{"formula": "Ta(100) [Im-3m] on a CaMoO4(001) [I41/a] substrate", "xc": "r2SCAN+rVV10", "shortest film–substrate distance [Å]": 2.04, "potential step due to the interface dipole [eV]": -0.0815}
{"formula": "Bi(0001) [R-3m] on a LaOF(101) [P4/nmm] substrate", "xc": "r2SCAN+rVV10", "shortest film–substrate distance [Å]": 2.61, "potential step due to the interface dipole [eV]": 0.786}
{"formula": "P-6m2 NbN(10-10) on Fm-3m Cs2PbCl6(100)", "xc": "r2SCAN+rVV10", "shortest film–substrate distance [Å]": 3.00, "potential step due to the interface dipole [eV]": 0.260}
{"formula": "Au(111) [Fm-3m] on an Ag2BaS2(0001) [P-3m1] substrate", "xc": "r2SCAN+rVV10", "shortest film–substrate distance [Å]": 2.70, "potential step due to the interface dipole [eV]": 0.519}
{"formula": "Mg(0001) [P63/mmc] on a Mg2GeO4(110) [Fd-3m] substrate", "xc": "r2SCAN+rVV10", "shortest film–substrate distance [Å]": 1.97, "potential step due to the interface dipole [eV]": -0.451}
{"formula": "Pm-3m ScAl3(100) on I41/amd ScPO4(110)", "xc": "r2SCAN+rVV10", "shortest film–substrate distance [Å]": 2.13, "potential step due to the interface dipole [eV]": -0.438}
{"formula": "PdTe2(0001) [P-3m1] on a Ba2BiSbO6(0001) [R-3] substrate", "xc": "r2SCAN+rVV10", "shortest film–substrate distance [Å]": 3.28, "potential step due to the interface dipole [eV]": 1.26}
{"formula": "Fd-3m LuIr2(100) on Pca21 ZrO2(100)", "xc": "r2SCAN+rVV10", "shortest film–substrate distance [Å]": 2.10, "potential step due to the interface dipole [eV]": -0.925}
{"formula": "Pt(111) [Fm-3m] on an In2S3(001) [I41/amd] substrate, lattice match 2", "xc": "r2SCAN+rVV10", "shortest film–substrate distance [Å]": 2.31, "potential step due to the interface dipole [eV]": 0.920}
{"formula": "Ru(0001) [P63/mmc] on a BaCu2S2(001) [Pnma] substrate", "xc": "r2SCAN+rVV10", "shortest film–substrate distance [Å]": 2.33, "potential step due to the interface dipole [eV]": 0.269}
{"formula": "Ag(111) [Fm-3m] on an AgScSe2(10-12) [P-3m1] substrate, lattice match 3", "xc": "r2SCAN+rVV10", "shortest film–substrate distance [Å]": 2.71, "potential step due to the interface dipole [eV]": 0.0428}
{"formula": "Lu(10-10) [P63/mmc] on a Ga2AsP(100) [P-4m2] [zincblende (110)] substrate", "xc": "r2SCAN+rVV10", "shortest film–substrate distance [Å]": 2.53, "potential step due to the interface dipole [eV]": -0.972}
{"formula": "P63/mmc Re(10-11) on P-3c1 Mg4Ta2O9(0001)", "xc": "r2SCAN+rVV10", "shortest film–substrate distance [Å]": 2.21, "potential step due to the interface dipole [eV]": 2.68}
{"formula": "Im-3m Ta(110) on Pnma BaSi2O5(100)", "xc": "r2SCAN+rVV10", "shortest film–substrate distance [Å]": 2.13, "potential step due to the interface dipole [eV]": 4.32}
{"formula": "Pd(111) [Fm-3m] on a Ba5Ta4O15(0001) [P-3m1] substrate", "xc": "r2SCAN+rVV10", "shortest film–substrate distance [Å]": 2.42, "potential step due to the interface dipole [eV]": 2.99}
{"formula": "Pd20Te7(11-20) [R-3] on a ZrO2(001) [P42/nmc] substrate", "xc": "r2SCAN+rVV10", "shortest film–substrate distance [Å]": 2.17, "potential step due to the interface dipole [eV]": 0.00530}